Calculated properties

Calculations on Ir1 Ni2 Sb1 (P4/mmm, no. 123) with r²SCAN yield a ρ × λ (worst axis) of 22.9 ×10⁻¹⁶ Ω m².

Calculations on Au4 Zn3 (R-3, no. 148) with r²SCAN yield a ρ × λ (worst axis) of 11.2 ×10⁻¹⁶ Ω m².

With r²SCAN, we obtain for Ni1 Pt5 Rh2 (Fmmm, no. 69) a ρ × λ (worst axis) of 7.75 ×10⁻¹⁶ Ω m² and a transport spin polarization of -8 %.

With r²SCAN, we obtain for In3 La8 Rh1 (P63mc, no. 186) a ρ × λ (worst axis) of 103 ×10⁻¹⁶ Ω m².